With r2SCAN, we obtain for Sc$_2$PtSn (P2$_1$/m) (remark: metallic, and in good metals electrons carry most of the heat) a bulk over shear modulus of 2.10, a longitudinal sound speed of 4.56 km/s, a transverse sound speed of 2.46 km/s, a mean sound speed of 2.75 km/s, a Debye temperature of 298 K and a minimum lattice thermal conductivity of 0.70 W/(m K).
With r²SCAN+rVV10, we obtain for Y$_6$Te$_3$SeS$_2$ (C2/m) (remark: metallic, and in good metals electrons carry most of the heat) a bulk over shear modulus of 2.00, a longitudinal sound speed of 4.75 km/s, a transverse sound speed of 2.60 km/s, a mean sound speed of 2.90 km/s, a Debye temperature of 295 K and a minimum lattice thermal conductivity of 0.64 W/(m K).
With r²SCAN+rVV10, we obtain for C$_{10}$H$_{10}$Cd$_2$N$_4$O$_{10}$ (P2$_1$/c) a bulk over shear modulus of 2.39, a longitudinal sound speed of 4.19 km/s, a transverse sound speed of 2.17 km/s, a mean sound speed of 2.43 km/s, a Debye temperature of 339 K and a minimum lattice thermal conductivity of 1.0 W/(m K).
Calculations on Tm$_2$Mo$_2$C$_3$ (C2/m) with r2SCAN (remark: metallic, and in good metals electrons carry most of the heat) yield a bulk over shear modulus of 1.91, a longitudinal sound speed of 5.60 km/s, a transverse sound speed of 3.11 km/s, a mean sound speed of 3.47 km/s, a Debye temperature of 425 K and a minimum lattice thermal conductivity of 1.1 W/(m K).
Calculations on RhSb2 (Pnnm) with r2SCAN (remark: metallic, and in good metals electrons carry most of the heat) yield a bulk over shear modulus of 1.80, a longitudinal sound speed of 4.77 km/s, a transverse sound speed of 2.69 km/s, a mean sound speed of 2.99 km/s, a Debye temperature of 317 K and a minimum lattice thermal conductivity of 0.71 W/(m K).
Calculations on CoAuSe$_2$ (R-3m) with r2SCAN yield a bulk over shear modulus of 2.64, a longitudinal sound speed of 4.02 km/s, a transverse sound speed of 2.02 km/s, a mean sound speed of 2.26 km/s, a Debye temperature of 249 K and a minimum lattice thermal conductivity of 0.61 W/(m K).
Calculations on Ba$_2$AgGa (R3m) with r²SCAN+rVV10 (remark: metallic, and in good metals electrons carry most of the heat) yield a bulk over shear modulus of 2.38, a longitudinal sound speed of 2.18 km/s, a transverse sound speed of 1.13 km/s, a mean sound speed of 1.27 km/s, a Debye temperature of 111 K and a minimum lattice thermal conductivity of 0.21 W/(m K).
Calculations on Ag6F5 (C2/m) with r2SCAN (remark: metallic, and in good metals electrons carry most of the heat) yield a bulk over shear modulus of 5.07, a longitudinal sound speed of 3.56 km/s, a transverse sound speed of 1.40 km/s, a mean sound speed of 1.59 km/s, a Debye temperature of 195 K and a minimum lattice thermal conductivity of 0.60 W/(m K).
With r2SCAN, we obtain for LaRh$_2$Cu$_3$ (P6/mmm) (remark: metallic, and in good metals electrons carry most of the heat) a bulk over shear modulus of 3.63, a longitudinal sound speed of 4.46 km/s, a transverse sound speed of 2.00 km/s, a mean sound speed of 2.26 km/s, a Debye temperature of 267 K and a minimum lattice thermal conductivity of 0.74 W/(m K).
With r²SCAN+rVV10, we obtain for C$_{24}$H$_{27}$NO$_6$ (P1) a bulk over shear modulus of 2.87, a longitudinal sound speed of 3.74 km/s, a transverse sound speed of 1.82 km/s, a mean sound speed of 2.05 km/s, a Debye temperature of 295 K and a minimum lattice thermal conductivity of 0.96 W/(m K).
Calculations on Ba$_3$SrU$_2$O$_9$ (C2) with r²SCAN+U yield a bulk over shear modulus of 2.38, a longitudinal sound speed of 4.78 km/s, a transverse sound speed of 2.48 km/s, a mean sound speed of 2.78 km/s, a Debye temperature of 320 K and a minimum lattice thermal conductivity of 0.81 W/(m K).
With r²SCAN+rVV10, we obtain for Pr$_3$Au$_3$Bi$_4$ (I-43d) a bulk over shear modulus of 1.96, a longitudinal sound speed of 3.38 km/s, a transverse sound speed of 1.86 km/s, a mean sound speed of 2.08 km/s, a Debye temperature of 206 K and a minimum lattice thermal conductivity of 0.44 W/(m K).